Computed values

Q: What does r2SCAN meta-GGA give for a neutral vacant Ga site in CsGaBiH (cesium gallium bismuth hydride) (P3m1, No. 156) (36-atom cell, from the pure elements) (remark: doubtful)?
A: The formation energy is 1.40 eV.

Q: What does r2SCAN meta-GGA give for a neutral vacant Sn site (site 2 of 4) in In-Sn compound In3Sn5 (Pmmm, No. 47) (32-atom cell)?
A: The mean radial displacement of the defect's first coordination shell (positive outward) is -0.142 Å and the largest displacement magnitude among host-lattice atoms is 0.373 Å.

Q: What does OFR2 give for a neutral vacant La site (site 3 of 3) in La3Ti4O12 (lanthanum titanium oxide) (Amm2, No. 38) (38-atom cell, from the pure elements) (remark: doubtful: it includes the strain energy of another functional's geometry)?
A: The formation energy is 6.51 eV.

Task: estimate the HSE06 hybrid DFT result for As replacing Zn in ZnSiO3 (Ibam, No. 72) (1 in 8) (remark: doubtful: it includes the strain energy of another functional's geometry).
Answer: substitution energy 4.60 eV

Q: What does r²SCAN+D3(BJ) give for Zn replacing Al (12-fold site) in Zr-Cu-Al compound ZrCu4Al8 (C2/m, No. 12) (1 in 16) (remark: doubtful: it includes the strain energy of another functional's geometry)?
A: The substitution energy is -0.23 eV.

Task: estimate the DFT (PBEsol) result for YbNi2P2 (ytterbium nickel phosphide) (Fmmm, No. 69) (remark: doubtful: it relaxed to a cell whose proportions differ from the given one's by over 8%).
Answer: volume per atom 13.4 Å³/atom

Task: estimate the DFT (PBEsol) result for the (100) surface of CuCd2InS4 (copper cadmium indium sulfide) (I-42m, No. 121) (11.3 Å film).
Answer: γ_surf 0.94 J m⁻²

Q: What does DFT-LDA give for Zr4AsSe5 (C2/m) (remark: doubtful: it includes the strain energy of another functional's geometry)?
A: The E_f is -1.36 eV atom⁻¹.

Task: estimate the HSE06 hybrid DFT result for a slab cut parallel to the (110) plane of Mn-Pt-Al compound MnPt2Al (about 12 Å thick, with Ga for the outermost Al).
Answer: DOS within ~0.2 eV of EF 0.291 states/eV per atom, near-EF spin polarization -9.87 % and maximum atom-resolved spin moment 4.551 Bohr magnetons

Task: estimate the DFT (PBEsol) result for the (001) surface of Co-Ni compound CoNi2 (C2/c, No. 15) (12.0 Å film).
Answer: γ_surf 2.39 J m⁻²

Task: estimate the r2SCAN meta-GGA result for the (001) surface of HfTiAuN (hafnium titanium gold nitride) (Cmcm, No. 63) (8.6 Å film).
Answer: γ_surf 1.87 J m⁻²

Task: estimate the r²SCAN+SOC result for a neutral vacant Zn site in Ba-Zn-Al compound Ba4ZnAl (P4/mmm, No. 123) (24-atom cell, from the pure elements) (remark: doubtful: it includes the strain energy of another functional's geometry).
Answer: formation energy 0.87 eV

Q: What does r2SCAN meta-GGA give for the (010) surface of LiP (P21/c) (12.3 Å film)?
A: The work function Φ is 4.36 eV.

Task: estimate the SevenNet-l3i5 (machine-learned potential) result for a neutral N antisite on the In site (site 1 of 6) in In6NP5 (P3m1, No. 156) (36-atom cell, from the pure elements).
Answer: formation energy 2.94 eV

Q: What does SevenNet-0 (machine-learned potential) give for the (0001) surface of Ti2Pt3Zn2 (R-3m) (19.9 Å film)?
A: The γ_surf is 0.73 J m⁻².

Q: What does HSE06 hybrid DFT give for a neutral vacant Al site (site 3 of 5) in Ga3Al5P4As4 (R3m, No. 160) (48-atom cell, from the pure elements) (remark: doubtful: it includes the strain energy of another functional's geometry)?
A: The formation energy is 5.62 eV.

Task: estimate the DFT (PBEsol) result for the (110) surface of MgO2 (Pa-3) (3.4 Å film).
Answer: E_vac − E_CBM 2.87 eV

Task: estimate the HSE06 hybrid DFT result for a neutral N vacancy (site 4 of 4) in Hf2ZrNbN4 (Pmm2) (32-atom cell).
Answer: DOS within ~0.4 eV of EF 0.295 states/eV per atom

Task: estimate the DFT (PBEsol) result for Cu substituting for Zn in Sr3CoZnO6 (R-3c) (1 in 4).
Answer: substitution energy 1.70 eV

Task: estimate the DFT (PBEsol) result for a neutral Cu antisite on the Mg site in Mg-La-Cu-Zn compound MgLaCuZn (F-43m, No. 216) (32-atom cell).
Answer: DOS within ~0.4 eV of EF 0.558 states/eV per atom

Task: estimate the r²SCAN+SOC result for the Sc3PTe (010) surface (P2_1/m, No. 11) (7.8 Å film).
Answer: work function Φ 3.42 eV

Task: estimate the HSE06 hybrid DFT result for S replacing O in zircon-type LuVO4 (1 in 24).
Answer: a-axis length 7.119 Å, c 6.255 Å, average distance from the dopant site to its nearest neighbor 2.046 Å and relative change in mean atomic volume 3.104 %

Task: estimate the r2SCAN meta-GGA result for the (110) surface of InGa2As3 (indium gallium arsenide) (C222_1, No. 20) (5.5 Å film).
Answer: E_vac − E_CBM 3.39 eV

Q: What does MS-PBEl give for Sr2CuS3 (strontium copper sulfide) (Immm, No. 71) (remark: doubtful: it includes the strain energy of another functional's geometry)?
A: The E_f is -1.44 eV atom⁻¹.